{"formula": "V4CrRu", "sg": "P3m1", "xc": "DFT-r2SCAN", "G [GPa]": 82, "Young's modulus E [GPa]": 222}